Calculated properties

ZrIn2Al (space group I4/mmm), (100) surface, 6.2 Å film / HISS (remark: doubtful: it includes the strain energy of another functional's geometry) / surface energy 1.48 J/m^2
Nb8Ni (space group I4/mmm), (100) surface, 14.3 Å film / r2SCAN+rVV10 / surface energy 2.92 J/m^2
TiV5W6 (space group Immm), (001) surface, 13.0 Å film / r²SCAN / surface energy 3.10 J/m^2
PdSrAs(11-20) surface (space group P63/mmc), 8.5 Å slab / HSE06 (remark: doubtful: it includes the strain energy of another functional's geometry) / surface energy 1.00 J/m^2